Pd3Cu3TiY in Pm, monoclinic; WC (remark: doubtful: it includes the strain energy of another functional's geometry); excess enthalpy over a mechanical mixture of Pmm2 YTiPd6 and Pmm2 YTiCu6: -24.70 meV atom⁻¹
Mg2Cd3STe4 in R3m; HISS; calculated energy band gap: 2.08 eV
Ti5Si3 in P6_3/mcm, hexagonal, point defect C_Si, site fraction 1/12; r²SCAN; density of states within about 0.4 eV of the Fermi energy: 0.647 states/eV per atom
η-Mn3N2 in I4/mmm, tetragonal; PET-OMat-S (machine-learned potential) (remark: not the ground state); volume: 9.7 A^3/atom